{"compound": "Zr4FeNi", "space_group": "I422, tetragonal", "system": "Cu_Ni center, 1-in-4 replacement", "method": "r2SCAN+rVV10", "ΔE_sub [eV]": 0.69}
{"compound": "Mg5PdZn2", "space_group": "Fmmm, orthorhombic", "system": "Co_Pd center, 1-in-8 replacement", "method": "GGA-PBEsol", "ΔE_sub [eV]": 2.40}
{"compound": "ordered Sn0.5Ge0.5", "space_group": "R-3m, rhombohedral", "system": "Al_Sn center (next to 4 Ge), 1-in-16 replacement", "method": "AM05", "remark": "doubtful: it includes the strain energy of another functional's geometry", "ΔE_sub [eV]": 0.05}
{"compound": "LiCu2SbSe4", "space_group": "I-42m, tetragonal", "system": "Mg_Sb center, 1-in-4 replacement", "method": "AM05", "remark": "doubtful: it includes the strain energy of another functional's geometry", "ΔE_sub [eV]": -0.72}
{"compound": "RuAl6", "space_group": "Cmcm, orthorhombic", "system": "Sb_Al center (site 3 of 3), 1-in-24 replacement", "method": "vdW-DF-C09", "remark": "doubtful: it includes the strain energy of another functional's geometry", "ΔE_sub [eV]": 1.50}
{"compound": "ordered Hf0.5Zr0.5SnSe4", "space_group": "P3m1, trigonal", "system": "Pb_Sn center (site 1 of 2), 1-in-6 replacement", "method": "r2SCAN+D3(BJ)", "ΔE_sub [eV]": 1.04}
{"compound": "Ca2RuIr3Si4", "space_group": "P-4m2", "system": "Fe substituting for Ru, 1 in 4", "method": "HSE", "ΔE_sub [eV]": 2.43}
{"compound": "Mo5B3", "space_group": "Fmmm", "system": "C substituting for B (10-fold site), 1 in 12", "method": "SG4", "ΔE_sub [eV]": 2.00}